crystal; system; method; remark; result
a-SiO2 with a surface OH coverage of 4.1 per nm²; "reaction [CHO2]* + Ru(EtCp)2 → EtCp* + [CHO2]Ru(EtCp) (Ru(EtCp)2 = bis(ethylcyclopentadienyl)ruthenium) at a full inhibitor layer of HCOOH (bound by HCOOH + OH* → CHO2* + H2O; 4.1 per nm²), less one molecule per cell,, slab cell with a surface area of 1.45 nm²"; rev-vdW-DF2//r²SCAN+rVV10; "not checked against measurements; one patch of a glass that a learned potential made; the slab has a lower form"; ΔEr for forming the adsorbed products from the non-interacting reactants 1.43 eV
the reaction CH3N(CH2)CCHN(CH2)CH2* → CH3N(CH)CCHN(CH2)CH2* + H* on Ni-terminated δ-Ni2Si(100) (axes b < a < c); -; rev-vdW-DF2; not checked against measurements; energy of reaction with all species adsorbed separately 0.20 eV
clean Pt(111) surface; "reaction BuSH → SBu* + H* (by S-H scission; BuSH = butanethiol), slab cell with a surface area of 1.07 nm²"; r²SCAN+rVV10; "not checked against measurements; its electronic state is in doubt"; ΔEr for forming the adsorbed products from the non-interacting reactants -2.66 eV
the reaction OBO* → BO* + O* on Ir(111); -; RPBE//rev-vdW-DF2; not checked against measurements; energy of reaction with all species adsorbed separately 0.55 eV
scission of ScCl* into Sc* and Cl* on an Al3Sc(111) surface exposing both Al and Sc; -; r²SCAN+rVV10//rev-vdW-DF2; this method puts whole depositions too far uphill; energy of reaction with all species adsorbed separately 1.09 eV
surface reaction SiI3N(C(CH3)(NCH(CH3)2))(CH(CH3)2)(ads) → SiI2N(C(CH3)(NCH(CH3)2))(CH(CH3)2)(ads) + I(ads) on CoSi2(111) (Si termination); -; optB88-vdW//rev-vdW-DF2; "not checked against measurements; a lower, chelated state may have been missed"; energy of reaction with all species adsorbed separately -2.00 eV
reaction TiCpNCl2* → TiCpNCl* + Cl* on N/Ti-terminated TiN(100); -; r²SCAN+rVV10//rev-vdW-DF2; this method puts whole depositions too far uphill; energy of reaction with all species adsorbed separately -0.35 eV
reaction Ru(tmm)(CO)3* → Ru(CO)3* + tmm* on Al-terminated RuAl(100); tmm: trimethylenemethane; r²SCAN+rVV10//rev-vdW-DF2; this method puts whole depositions too far uphill; energy of reaction with all species adsorbed separately -2.73 eV
a-Al2O3 with a surface OH coverage of 7.2 per nm²; reaction O-H* + MoOCl4 → O-MoOCl3* + HCl, slab cell with a surface area of 1.11 nm²; rev-vdW-DF2//r²SCAN+rVV10; "not checked against measurements; one patch of a glass that a learned potential made; other bonds change too; the slab has a lower form"; "ΔEr for forming the adsorbed products from the non-interacting reactants -1.41 eV; overall energy change of reaction from isolated reactants to isolated products -0.96 eV; desorption energy E_des of the gas-phase product 0.45 eV"
the reaction BF* + H* → HF* + B* on Mo(110); -; r²SCAN+rVV10//rev-vdW-DF2; not checked against measurements; energy of reaction with all species adsorbed separately 2.07 eV
a-TiO2 with a surface OH coverage of 4.1 per nm²; reaction O-H* + MoO2Cl2 → O-MoO2Cl* + HCl, slab cell with a surface area of 1.46 nm²; rev-vdW-DF2//r²SCAN+rVV10; "not checked against measurements; one patch of a glass that a learned potential made"; "ΔEr for forming the adsorbed products from the non-interacting reactants -0.84 eV; overall energy change of reaction from isolated reactants to isolated products -0.46 eV; desorption energy E_des of the gas-phase product 0.38 eV"
dissociation of adsorbed Co(NO) into adsorbed Co and adsorbed NO on the mixed Al/Co-terminated CoAl(110) surface; -; optB88-vdW//rev-vdW-DF2; "this method puts whole depositions too far uphill; the program warned about an electronic state"; energy of reaction with all species adsorbed separately -0.05 eV
a-HfO2 with a surface OH coverage of 6.7 per nm²; "reaction O-H* + Hf(MeCp)2Me2 → O-Hf(MeCp)Me2* + MeCpH (Hf(MeCp)2Me2 = dimethylbis(methylcyclopentadienyl)hafnium) at a full inhibitor layer of bis(dimethylamino)dimethylsilane (bound by SiMe2(NMe2)2 + H* → SiC4H12N* + C2H7N; 1.7 per nm²), slab cell with a surface area of 1.19 nm²"; optB88-vdW//r²SCAN+rVV10; "not checked against measurements; a surface atom is drawn up, over an unknown barrier; one patch of a glass that a learned potential made"; "ΔEr for forming the adsorbed products from the non-interacting reactants 1.42 eV; overall energy change of reaction from isolated reactants to isolated products 0.86 eV"
step Ir(CH3C(O)CHC(CH2)O)* → Ir* + CH3C(O)CHC(CH2)O* on the Al/Ir-terminated IrAl(110) surface; -; RPBE//rev-vdW-DF2; this method puts whole depositions too far uphill; energy of reaction with all species adsorbed separately -0.06 eV
clean W(110) surface; "reaction Hf(NEtMe)4 → C12H31HfN4* + H* (by C-H scission; Hf(NEtMe)4 = tetrakis(ethylmethylamido)hafnium) at a full inhibitor layer of butanal (bound by butanal → C4H7O* + ½ H2; 4.0 per nm²), less one molecule per cell,, slab cell with a surface area of 1.48 nm²"; rev-vdW-DF2//r²SCAN+rVV10; "not checked against measurements; a product has no bond to the surface, and might desorb"; ΔEr for forming the adsorbed products from the non-interacting reactants -0.63 eV
*Si2Cl6 → *SiCl2SiCl3 + *Cl on C54-TiSi2(111) (Si-terminated); -; optB88-vdW//rev-vdW-DF2; not checked against measurements; energy of reaction with all species adsorbed separately -0.84 eV
reaction vtms* → Si(CH3)2(CHCH2)* + CH3* on Al-terminated θ-CuAl2(001); vtms: vinyltrimethylsilane, SiC5H12; r²SCAN+rVV10//rev-vdW-DF2; not checked against measurements; energy of reaction with all species adsorbed separately 0.30 eV
the reaction RhCl2* → RhCl* + Cl* on Rh(111) precovered with 15.9 Si per nm²; 1.01 nm² cell; r²SCAN+rVV10//rev-vdW-DF2; "this method puts whole depositions too far uphill; a bond is so stretched that an adsorbate may be little more than its pieces; the slab's lower magnetic state isn't used"; energy of reaction with all species adsorbed separately 0.04 eV
surface decomposition of AlBrCl2* to AlBrCl* + Cl* on the Al termination of Al3Ti(110); -; optB88-vdW//rev-vdW-DF2; this method puts whole depositions too far uphill; energy of reaction with all species adsorbed separately 0.19 eV
the reaction Al(CH3)3* + RuF5* → Al(CH3)3F* + RuF4* on Ru(0001); -; r²SCAN+rVV10//rev-vdW-DF2; "this method puts whole depositions too far uphill; a bond is so stretched that an adsorbate may be little more than its pieces; a pose with a barely broken bond is lower"; energy of reaction with all species adsorbed separately -1.79 eV
Si0.5Ge0.5(100), with OH on each dimer's Si and H on its Ge, on alternate sides of the row; reaction O-H* + Hf(NMe2)4 → O-Hf(NMe2)3* + HNMe2 (first ligand exchange), lateral cell area of 1.22 nm²; HSE06-D3(BJ)//r²SCAN+rVV10; "not checked against measurements; one random arrangement of the alloy"; "reaction energy after desorption of the gaseous product, relative to the separated reactants -1.65 eV; ΔE_rxn from the separated reactants to the adsorbed products, prior to desorption -2.51 eV; desorption energy E_des (gaseous product) 0.86 eV"
the reaction SiCl3N(CH3)2* → SiCl2N(CH3)2* + Cl* on Ni/Si-terminated NiSi(111); -; rev-vdW-DF2; not checked against measurements; energy of reaction with all species adsorbed separately -1.77 eV
elementary step CH2OH* → HCHO* + H* on the Si-terminated (011) surface of PtSi (axes b < a < c); -; RPBE//rev-vdW-DF2; not checked against measurements; energy of reaction with all species adsorbed separately -0.78 eV
a-Ta2O5 with a surface OH coverage of 4.7 per nm²; reaction HfCp2Cl2 → Hf(C5H5)2Cl* + Cl* (HfCp2Cl2 = dichlorobis(cyclopentadienyl)hafnium), slab cell with a surface area of 1.27 nm²; ωB97M-V//r²SCAN+rVV10; "not checked against measurements; one patch of a glass that a learned potential made; the slab has a lower form"; ΔEr for forming the adsorbed products from the non-interacting reactants -1.48 eV